Calculated properties

compound	space group	system	method	remark	result
α-cristobalite SiO2(101) with 4.9 single silanols per nm²	-	surface O atom (bonded to 2 Si, and to Mg of the adsorbate; 1.7 Å below the adsorbate-free surface's top heavy atom) beside the adsorbed product of the step Mg-O-H* + HfCl4 → Mg-O-HfCl3* + HCl (earlier: MgCp2 binds at O-H and loses Cp as CpH, then H2O replaces the grafted group's Cp with OH, releasing CpH), coverage 0.61 per nm²	r2SCAN+rVV10	the product may have lower forms	shortest O–Si bond 1.65 angstrom; maximum O–Si bond length 1.66 angstrom; d(O–Mg_ads) 2.27 angstrom
the reaction SiCl2I* → SiCl2* + I* on Si-terminated C54-TiSi2(111)	-	-	harmonic transition-state theory on rev-vdW-DF2	this method missed its lab check on barriers	log10 of the forward rate constant in s⁻¹ at 200 °C 11.6; log10 of the forward rate constant in s⁻¹ at 300 °C 11.7; log10 of the forward rate constant in s⁻¹ at 400 °C 11.8; log10 of the reverse rate constant in s⁻¹ at 300 °C, per site at unit coverages 9.9
amorphous oxide with a metal composition of In:Ga:Zn = 5:1:3	-	O atom (bonded to 2 In and 2 Zn; 3.35 Å from the defect) at an O vacancy holding one H (charge +1; as H on metal; the missing O was bonded to 2 In and 1 Zn; nearest metals In at 2.1 Å, In at 2.1 Å, Zn at 2.2 Å, In at 3.2 Å and Zn at 3.2 Å)	r2SCAN	such values missed their lab check; a learned potential made the glass	¹⁷O NMR quadrupolar coupling parameter C_Q 2.27 MHz; quadrupole asymmetry parameter η 0.77
TiCl$_{4}$/TiO$_{2}$-terminated tetragonal SrTiO$_{3}$(001) (clean)	-	coverage 0.83 per nm², reacted: split into Ti (on O and Sr) and 4 × Cl (on Ti), 4 Ti-Cl bonds opened	r2SCAN+rVV10	not checked against measurements; the real surface's reconstruction is left out; other products may be lower	adsorption energy with surface reaction, referenced to the gas-phase molecule (exothermic negative) -4.47 eV
initially bare Ni(111), after adsorbing 4.8 Cl per nm²	-	removal of one surface atom as Ni(g), 0.62 nm² cell	rev-vdW-DF2//r2SCAN+rVV10	not checked against measurements; an upper bound; its electronic state is in doubt	lowest removal energy found among the sites, with any ligands supplied by the surface 5.68 eV
Lu,Ta-codoped polar orthorhombic HfO$_{2}$ (Pca2₁) with 12.5% Lu and 12.5% Ta on the cation sites	-	σ = 0, Hf$_{24}$Lu$_{4}$Ta$_{4}$O$_{64}$ SQS (one configuration), homogeneous P reversal through P4_2/nmc	r2SCAN+rVV10	this method missed its lab check; real films switch at far lower fields	intrinsic switching field from the maximum slope of the energy path, forward 15.5 MV/cm; intrinsic E$_{c}$ from the steepest slope of the path (backward) 16.6 MV/cm
zincblende Ga$_{0.75}$Sc$_{0.25}$N with 16.7% Gd cation substitution	-	fully relaxed, single Ga$_{28}$Sc$_{12}$Gd$_{8}$N$_{48}$ SQS	PBEsol	not checked against measurements	relative energy with respect to the wurtzite phase 66.2 meV per formula unit
otherwise H-covered Si(001) with a (2×1) reconstruction	-	reaction SiH2(g) → SiH2* (addition to dangling bonds; the Si atom bridges the two sites) at the two atoms of one dimer (bare Si and bare Si), 2.36 nm² surface cell	RPBE//r2SCAN+rVV10	not checked against measurements; a structure isn't fully relaxed	overall reaction energy, from the separated reactants to the product -3.12 eV
cyclo-CCCHCHCHCH_ads at the Ru(10-15) surface	-	-	rev-vdW-DF2	-	shortest adsorbate-to-substrate C–Ru bond distance 2.05 angstrom; maximum C-C bond length within the adsorbate 1.45 angstrom
W/Cu(100), single adatom at a close-packed step	-	-	transition-state theory on PBEsol with r2SCAN+rVV10's prefactor	the same calculation in r2SCAN+rVV10 missed its lab check on barriers; the adatom is metastable, as it's lower once it enters or rearranges the surface; functionals disagree on its spin	step-down hop rate per path at 25 °C 2.6e-12 s⁻¹; step-down hop rate per path at 100 °C 1.8e-07 s⁻¹; step-down hop rate per path at 250 °C 0.060 s⁻¹; step-down hop rate per path at 400 °C 69 s⁻¹
amorphous In-Zn oxide (In:Zn = 1:3)	-	O atom (bonded to 1 In and 3 Zn; to 2 In and 2 Zn without the defect; 2.03 Å from the defect) at an O vacancy holding one H (charge -1; as H on metal; the missing O was bonded to 1 In and 3 Zn; nearest metals Zn at 1.5 Å, Zn at 2.0 Å, Zn at 2.1 Å, In at 2.1 Å and In at 3.5 Å)	r2SCAN	not checked against measurements; a learned potential made the glass; it may ionize in a larger cell; metals trap two of the electrons, and in HSE06 such forms are almost never as stable as charge +1; without the cell's charged background, about 0.2 eV higher per unit of positive charge; with the core hole its sign may differ	initial-state O 1s core-level binding energy shift relative to the O average in the defect-free film 0.05 eV; initial-state chemical shift of the O 1s XPS binding energy from the same atom's defect-free value 0.12 eV
otherwise H-covered Si(001) with a (2×1) reconstruction	-	reaction H* + Cl* → HCl(g) (recombinative desorption) at the two atoms of one dimer (Si-H and Ge-Cl), 2.36 nm² surface cell	rev-vdW-DF2//r2SCAN+rVV10	r2SCAN+rVV10 missed its lab check on barriers; no saddle was found	barrier height 2.23 eV
the gas-phase dissociation CF3CHF⁻ → C2HF3⁻ + F	-	parent molecule: 1,2,2,2-tetrafluoroethyl radical	ωB97M-V//ωB97X-D3(BJ)	not checked against measurements	ΔE$_{diss}$(0 K) 5.01 eV
tetragonal P42/nmc HfO$_{2}$ with Ti substituting 12.5% of the cations	-	0% biaxial strain relative to the polar phase's (111) plane, lowest-energy orientation for this phase, one Hf$_{28}$Ti$_{4}$O$_{64}$ SQS cell	LDA	the same calculation in r2SCAN+rVV10 missed its lab check; the tetragonal cell is distorted, and is tetragonal only on average	average low-frequency dielectric constant at constant strain 31.9; static ε^S$_{33}$ in the film frame, fourfold axis at ~55° to the film normal 31.1; lowest principal static κ at fixed strain 19.8; intermediate principal component of the static permittivity tensor (clamped) 36.4; highest principal component of the static clamped-strain permittivity 39.5
polar Pca2₁ Hf$_{0.5}$Zr$_{0.5}$O$_{2}$ containing Mg on 3.12% of cation sites together with compensating O-site vacancies on 1.56% of O sites	-	(111) film with ε$_{xx}$ = ε$_{yy}$ = -3% in the film plane, one Zr$_{16}$Hf$_{15}$MgO$_{63}$ SQS supercell, homogeneous reversal via space group Pbcm, O atoms traversing the cation planes	r2SCAN+rVV10	-	V‡ per cation site 31.91 Å³; calculated E$_{gap}$ (at the transition state) 3.97 eV
Li + B system (two neutral atoms in free space)	-	lowest-energy state found, zero impact parameter, as a function of c.m. collision energy	scalar-relativistic LDA	not checked against measurements	closest-approach distance at 1 eV 1.347 angstrom; closest-approach distance at 3 eV 1.197 angstrom; closest-approach distance at 10 eV 0.913 angstrom; closest-approach distance at 30 eV 0.629 angstrom; closest-approach distance at 100 eV 0.4097 angstrom; closest-approach distance at 300 eV 0.2518 angstrom
diamond-cubic Ge	Fd-3m	Au on Ge's site, net spin 1 μB at charge 0 and 0 μB at charge -1	r2SCAN	the spin is unsure; depends on the cell's size; such energies were too low in their lab check	vertical photoluminescence energy for electron capture at charge 0 0.21 eV; vertical photoionisation energy for electron release from charge state -1 0.28 eV; E$_{em}$ for hole capture at q = -1 (vertical, if radiative) 0.16 eV; E$_{abs}$ for hole photoemission to the valence band from q = 0 (vertical) 0.24 eV
Sn-doped InAs (F-43m, 2.8×10²⁰ cm⁻³, 1.56% of In sites substituted)	-	periodically repeated neutral impurity, at the pure host's r2SCAN+rVV10 lattice constants, SOC not included	TASK on r2SCAN geometries	the same calculation in HSE06 missed its lab check	calculated bandgap shift upon doping, measured between the host-like band edges -0.048 eV
F on O's site in amorphous In-Ga-Zn oxide (In:Ga:Zn = 1:3:2)	-	at an O site originally bonded to Ga at 1.79 Å, Zn at 1.94 Å, Zn at 2.10 Å, In at 2.41 Å	HSE06	a learned potential made the glass; not checked against measurements; one site in one model	energy change on filling the oxygen vacancy from ½F$_{2}$ (charge 0 before and +1 after, Fermi level at the conduction band edge, negative if favourable) -3.40 eV; energy change on filling the oxygen vacancy from ½F$_{2}$ (charge +2 before and +1 after, Fermi level at the conduction band edge, negative if favourable) -5.03 eV
bare W(110) versus amorphous Si$_{3}$N$_{4}$ with surface densities of 4.3 nm⁻² NH$_{2}$ and 4.3 nm⁻² NH	-	initial uptake of dimethylbis(methylcyclopentadienyl)hafnium after the inhibitor aniline (100 Pa; a full layer wherever it stays), P$_{prec}$ = 10 Pa	transition-state theory on rev-vdW-DF2//r2SCAN+rVV10 (no better than guessing on published processes)	this method missed its lab check on sticking probabilities; first steps on ideal surfaces, not a film's selectivity; one patch of a glass that a learned potential made; the slab has a lower form; this approach missed its lab check on selectivity; uptake on W(110) is rough	decadic logarithm of the uptake rate ratio r(W(110))/r(Si$_{3}$N$_{4}$) at 150 °C 6.7; decadic logarithm of the uptake rate ratio r(W(110))/r(Si$_{3}$N$_{4}$) at 250 °C 5.4; decadic logarithm of the uptake rate ratio r(W(110))/r(Si$_{3}$N$_{4}$) at 350 °C 4.5
C on O's site near the interface of amorphous SiO$_{2}$ on amorphous InGaZnO$_{4}$ (model 2)	-	at a depth of 6.6 Å in amorphous InGaZnO$_{4}$ from interface 1	HISS	one site in one model; a metastable level in HSE06; the glass itself may hold the carrier; includes a wider rearrangement of the stack; the same calculation in HSE06 missed its lab check	trap energy E$_{T}$ − E$_{V}$ for the +2/+1 transition, with respect to the a-InGaZnO$_{4}$ valence band 3.34 eV; trap energy E$_{T}$ − E$_{V}$ for the +1/0 transition, with respect to the a-InGaZnO$_{4}$ valence band 2.75 eV; trap energy E$_{T}$ − E$_{V}$ for the 0/-1 transition, with respect to the a-InGaZnO$_{4}$ valence band 3.41 eV
GaAs(110), with one OH on each top Ga and one H on each top As	-	etch step *Ga + *AsH2 + HF(g) → *Ga-F + AsH3(g) (HF turning AsH2 into AsH3; once the site has reacted with 1 HF), 1.35 nm² cell	r2SCAN+rVV10	the surface is metastable, as it has a lower form	ZPE correction to E$_{ads}$ before reaction 0.07 eV
amorphous indium-zinc oxide (2:1 In:Zn)	-	In atom (bonded to 5 O; 3.75 Å from the defect) at interstitial H (charge -1; as H on metal; nearest metals Zn at 1.7 Å, In at 1.8 Å, Zn at 3.0 Å, In at 3.2 Å and In at 3.3 Å)	r2SCAN	such values missed their lab check, which had only other elements; a learned potential made the glass; usually not the lowest form at this charge	quadrupole coupling constant C_Q of ¹¹⁵In 273 MHz; quadrupole asymmetry parameter η 0.62
perovskite modification of CaHfO$_{3}$	-	(111)-oriented film under +2% biaxial strain, space group P21/c, pseudocubic setting with a ≤ b ≤ c	PBEsol on r2SCAN+rVV10 geometries	not checked against measurements	⟨Z*$_{aa}$⟩ of Ca 2.45 e; avg. Ca Born effective charge (BEC, bb component) 2.45 e; Born effective charge along c averaged over all Ca ions 2.37 e; ⟨Z*$_{aa}$⟩ of Hf 5.63 e; avg. Hf Born effective charge (BEC, bb component) 5.63 e; Born effective charge along c averaged over all Hf ions 5.55 e
amorphous oxide with a metal composition of In:Ga:Zn = 1:1:4	-	Zn atom (bonded to 4 O; 3.76 Å from the defect) at an O vacancy holding one H (charge +1; as H on metal; the missing O was bonded to 1 Ga and 3 Zn; nearest metals Ga at 1.7 Å, Zn at 1.9 Å, Zn at 2.5 Å, Zn at 2.6 Å and Zn at 3.2 Å)	r2SCAN	not checked against measurements; a learned potential made the glass; includes a lasting rearrangement of the glass; without the cell's charged background, about 0.2 eV higher per unit of positive charge; with the core hole its sign may differ	initial-state Zn 1s core-level binding energy shift relative to the Zn average in the defect-free film 0.21 eV; initial-state chemical shift of the Zn 1s XPS binding energy from the same atom's defect-free value 0.18 eV
surface reaction MoH$_{2}$_ads → MoH_ads + H_ads on single-crystal Mo(110)	-	-	harmonic transition-state theory on RPBE//rev-vdW-DF2	-	log10 of the forward rate constant in s⁻¹ at 200 °C 10.9; log10 of the forward rate constant in s⁻¹ at 300 °C 11.4; log10 of the forward rate constant in s⁻¹ at 400 °C 11.7; log10 of the reverse rate constant in s⁻¹ at 300 °C, per site at unit coverages 11.4
CH$_{3}$CHCH$_{2}$* dissociation to CH$_{3}$CHCH* and H* on the Mo/N termination of β-Mo$_{2}$N(001)	-	-	RPBE//rev-vdW-DF2	-	E$_{a}$ from the adsorbed reactant 0.52 eV; transition-state level on the energy profile, with the gas-phase reactant as zero 0.33 eV
gas-phase reaction ZrCl3(hfac) → ZrCl3 + hfac	-	hfac: hexafluoroacetylacetonato	PBE0-D3(BJ)	-	minimum Zr-O distance to the leaving ligand in the reactant 2.099 angstrom; maximum Zr-O distance to the leaving ligand in the reactant 2.186 angstrom; total Mayer-Wiberg bond order to the leaving ligand 0.96; Bader fragment charge of the leaving ligand before dissociation -0.69 e; non-ZPE-corrected dissociation energy to fragments in their unrelaxed geometries 576 kJ/mol
the gas-phase dissociation CuEt → Cu + C2H5	-	-	ωB97M-V//ωB97X-D3(BJ)	not checked against measurements	bond cleavage energy at 0 K 2.19 eV
cyclo[C(CHC)CCCHCH](ads) → CCHCHC(C)CHC(ads) on Rh(211)	-	-	RPBE//rev-vdW-DF2	-	E$_{a}$ from the adsorbed reactant 0.55 eV
Co(CO)$_{3}$(NO)* → Co(CO)$_{2}$(NO)* + CO* on Al/Co-terminated CoAl(110)	-	-	harmonic transition-state theory on r2SCAN+rVV10//rev-vdW-DF2	the same calculation in rev-vdW-DF2 missed its lab check on barriers; the slab's lower magnetic state isn't used	log10 of the forward rate constant in s⁻¹ at 200 °C 11.1; log10 of the forward rate constant in s⁻¹ at 300 °C 11.3; log10 of the forward rate constant in s⁻¹ at 400 °C 11.4; log10 of the reverse rate constant in s⁻¹ at 300 °C, per site at unit coverages -2.8; log10 of the reaction probability per incident gas molecule at 300 °C 0.0
gaseous Mo(OAc)2⁻	-	sextet, anion of: bis(acetato)molybdenum	B2GP-PLYP-D3(BJ)//ωB97X-D3(BJ)	a ground state's spin is unsure	ΔE$_{el}$(sextet → quartet) 0.17 eV